Computed values

reaction [ZnF2(H2O)4] + F⁻ ⇌ [ZnF3(H2O)2]⁻ + 2 H2O in aqueous solution by ωB97M-V/SMD//B3LYP-D4 with 12 explicit outer waters plus a DLPNO-CCSD(T) correction found without them (remark: the same calculation in ωB97M-V/SMD missed its lab check; the method's mean absolute error on like measurements is 2.3 log units) -> binding constant expressed as log10 K at 25 °C 1.0
the aqueous equilibrium [Mn(NH3)5(H2O)]²⁺ + NH3 ⇌ [Mn(NH3)6]²⁺ + H2O by r2SCAN-D4/SMD//B3LYP-D4 with no outer waters (remark: the same calculation in ωB97M-V/SMD missed its lab check; the method's mean absolute error on like measurements is 8.8 log units) -> binding constant expressed as log10 K at 25 °C 1.0
formation of [In(C3H4N2)2(H2O)4]³⁺ from [In(C3H4N2)(H2O)5]³⁺ and C3H4N2 in water with loss of H2O, ligand, in any protonation state: pyrazole by PBE0-D3(BJ)/SMD//B3LYP-D4 with 12 explicit outer waters (remark: the same calculation in ωB97M-V/SMD missed its lab check; the method's mean absolute error on like measurements is 2.2 log units) -> binding constant expressed as log10 K at 25 °C 2.1
reaction [Ni(H2O)6]²⁺ + H3SiO4⁻ ⇌ [Ni(H3SiO4)(H2O)5]⁺ + H2O in aqueous solution, ligand, in any protonation state: silicate by r2SCAN-D4/SMD//B3LYP-D4 with 12 explicit outer waters (remark: the same calculation in ωB97M-V/SMD missed its lab check; the method's mean absolute error on like measurements is 1.9 log units) -> binding constant expressed as log10 K at 25 °C 3.6
the aqueous equilibrium [Sc(H2O)7]³⁺ + H2PO4⁻ ⇌ [Sc(H2PO4)(H2O)5]²⁺ + 2 H2O, ligand, in any protonation state: phosphate by r2SCAN-D4/SMD//B3LYP-D4 with no outer waters (remark: the same calculation in ωB97M-V/SMD missed its lab check; the method's mean absolute error on like measurements is 8.8 log units) -> binding constant expressed as log10 K at 25 °C 11.3
displacement of one H2O from [Mn(H2O)6]²⁺(aq) by SO4²⁻(aq) to form [Mn(SO4)(H2O)5](aq), ligand, in any protonation state: sulfate by PBE0-D3(BJ)/SMD//B3LYP-D4 with no outer waters (remark: the same calculation in ωB97M-V/SMD missed its lab check; the method's mean absolute error on like measurements is 8.8 log units) -> binding constant expressed as log10 K at 25 °C 10.7
formation of [Cu(C4H13N3)(H2O)2]²⁺ from [Cu(H2O)6]²⁺ and C4H13N3 with release of 4 H2O in aqueous solution, ligand, in any protonation state: diethylenetriamine by ωB97M-V/SMD//B3LYP-D4 with no outer waters (remark: this method missed its lab check; the method's mean absolute error on like measurements is 8.1 log units) -> binding constant expressed as log10 K at 25 °C 28.8, ΔG°_rxn(25 °C) -164.7 kJ/mol
aqueous-phase conversion of [In(H2O)6]³⁺ to [InI(H2O)5]²⁺ by coordination of I⁻ and loss of H2O by PBE0-D3(BJ)/SMD//B3LYP-D4 with 12 explicit outer waters (remark: the same calculation in ωB97M-V/SMD missed its lab check; the method's mean absolute error on like measurements is 2.2 log units) -> binding constant expressed as log10 K at 25 °C 2.3
complex-formation step [Ni(H2PO4)(H2O)5]⁺ + H2PO4⁻ → [Ni(H2PO4)2(H2O)4] + H2O in aqueous medium, ligand, in any protonation state: phosphate by PBE0-D3(BJ)/SMD//B3LYP-D4 with no outer waters (remark: the same calculation in ωB97M-V/SMD missed its lab check; the method's mean absolute error on like measurements is 8.8 log units) -> binding constant expressed as log10 K at 25 °C 6.4
aqueous equilibrium [CeF4(H2O)4]⁻ + F⁻ ⇌ [CeF5(H2O)]²⁻ + 3 H2O by PBE0-D3(BJ)/SMD//B3LYP-D4 with 12 explicit outer waters (remark: the same calculation in ωB97M-V/SMD missed its lab check; the method's mean absolute error on like measurements is 2.2 log units) -> binding constant expressed as log10 K at 25 °C 0.3
ligand exchange reaction [Zn(H2O)6]²⁺ + C3H4N2 → [Zn(C3H4N2)(H2O)5]²⁺ + H2O in water, ligand, in any protonation state: pyrazole by r2SCAN-D4/SMD//B3LYP-D4 with 12 explicit outer waters (remark: the same calculation in ωB97M-V/SMD missed its lab check; the method's mean absolute error on like measurements is 1.9 log units) -> binding constant expressed as log10 K at 25 °C 3.3
the aqueous equilibrium [Mg(H2O)6]²⁺ + C2H6O7P2²⁻ ⇌ [Mg(C2H6O7P2)(H2O)4] + 2 H2O, ligand, in any protonation state: 1-hydroxyethane-1,1-diphosphonate by PBE0-D3(BJ)/SMD//B3LYP-D4 with 12 explicit outer waters (remark: the same calculation in ωB97M-V/SMD missed its lab check; the method's mean absolute error on like measurements is 2.2 log units) -> binding constant expressed as log10 K at 25 °C 8.1
complexation reaction [YF3(H2O)4] + F⁻ ⇌ [YF4(H2O)3]⁻ + H2O in aqueous solution by ωB97M-V/SMD//B3LYP-D4 with no outer waters (remark: this method missed its lab check; the method's mean absolute error on like measurements is 8.1 log units) -> binding constant expressed as log10 K at 25 °C 11.1, ΔG°_rxn(25 °C) -63.1 kJ/mol
formation of [Sn(C2H3N3)(H2O)3]²⁺ from [Sn(H2O)5]²⁺ and C2H3N3 with release of 2 H2O in aqueous solution, ligand, in any protonation state: 1,2,4-triazole by LC-ωPBE-D3(BJ)/SMD//B3LYP-D4 with no outer waters (remark: the same calculation in ωB97M-V/SMD missed its lab check; the method's mean absolute error on like measurements is 8.8 log units) -> binding constant expressed as log10 K at 25 °C 3.0
ligand exchange reaction [Cu(H2O)6]²⁺ + C6H5N3 → [Cu(C6H5N3)(H2O)5]²⁺ + H2O in water, ligand, in any protonation state: benzotriazole by PBE0-D3(BJ)/SMD//B3LYP-D4 with 12 explicit outer waters (remark: the same calculation in ωB97M-V/SMD missed its lab check; the method's mean absolute error on like measurements is 2.2 log units) -> binding constant expressed as log10 K at 25 °C 2.1
complexation reaction [MoF6(H2O)] + F⁻ ⇌ [MoF7]⁻ + H2O in aqueous solution by ωB97M-V/SMD//B3LYP-D4 with 12 explicit outer waters plus a DLPNO-CCSD(T) correction found without them (remark: the same calculation in ωB97M-V/SMD missed its lab check; the method's mean absolute error on like measurements is 2.3 log units) -> binding constant expressed as log10 K at 25 °C 5.5
formation of [Fe(NH3)6]³⁺ from [Fe(NH3)5(H2O)]³⁺ and NH3 in water with loss of H2O by ωB97M-V/C-PCM//B3LYP-D4 with no outer waters (remark: the same calculation in ωB97M-V/SMD missed its lab check) -> binding constant expressed as log10 K at 25 °C 6.6
[Cu(H2O)6]²⁺ + C3H5NO2S²⁻ = [Cu(C3H5NO2S)(H2O)3] + 3 H2O (aqueous), ligand, in any protonation state: L-cysteinate by ωB97M-V/SMD//B3LYP-D4 with 12 explicit outer waters (remark: this method missed its lab check; the method's mean absolute error on like measurements is 1.8 log units) -> binding constant expressed as log10 K at 25 °C 19.6, ΔG°_rxn(25 °C) -112.1 kJ/mol
the aqueous equilibrium [Zn(H2O)6]²⁺ + CHO2⁻ ⇌ [Zn(CHO2)(H2O)5]⁺ + H2O, ligand, in any protonation state: formate by ωB97M-V/SMD//B3LYP-D4 with 12 explicit outer waters (remark: this method missed its lab check; the method's mean absolute error on like measurements is 1.8 log units) -> binding constant expressed as log10 K at 25 °C 2.9, ΔG°_rxn(25 °C) -16.3 kJ/mol
formation of [SnCl3(H2O)3]⁺ from [SnCl2(H2O)4]²⁺ and Cl⁻ in water with loss of H2O by PBE0-D3(BJ)/SMD//B3LYP-D4 with 12 explicit outer waters (remark: the same calculation in ωB97M-V/SMD missed its lab check; the method's mean absolute error on like measurements is 2.2 log units) -> binding constant expressed as log10 K at 25 °C 3.2
the aqueous equilibrium [Hg(H2O)6]²⁺ + C6H4N3⁻ ⇌ [Hg(C6H5N3)(OH)(H2O)2]⁺ + 3 H2O, ligand, in any protonation state: benzotriazole by ωB97M-V/C-PCM//B3LYP-D4 with no outer waters (remark: the same calculation in ωB97M-V/SMD missed its lab check) -> binding constant expressed as log10 K at 25 °C 18.7
ligand exchange reaction [Pb(H2O)6]²⁺ + C2H3N3 → [Pb(C2H3N3)(H2O)5]²⁺ + H2O in water, ligand, in any protonation state: 1,2,4-triazole by r2SCAN-D4/SMD//B3LYP-D4 with no outer waters (remark: the same calculation in ωB97M-V/SMD missed its lab check; the method's mean absolute error on like measurements is 8.8 log units) -> binding constant expressed as log10 K at 25 °C -1.5
the aqueous equilibrium [In(H2O)6]³⁺ + C2H3N4⁻ ⇌ [In(C2H4N4)(OH)(H2O)4]²⁺ + H2O, ligand, in any protonation state: 3-amino-1,2,4-triazole by ωB97M-V/SMD//B3LYP-D4 with no outer waters (remark: this method missed its lab check; the method's mean absolute error on like measurements is 8.1 log units) -> binding constant expressed as log10 K at 25 °C 21.7, ΔG°_rxn(25 °C) -123.7 kJ/mol
formation of [Cu(C5H7O2)(H2O)] and 3 H2O from [Cu(H2O)4]⁺ and C5H7O2⁻ in aqueous solution, ligand, in any protonation state: acetylacetonate by PBE0-D3(BJ)/SMD//B3LYP-D4 with no outer waters (remark: the same calculation in ωB97M-V/SMD missed its lab check; the method's mean absolute error on like measurements is 8.8 log units) -> binding constant expressed as log10 K at 25 °C 11.4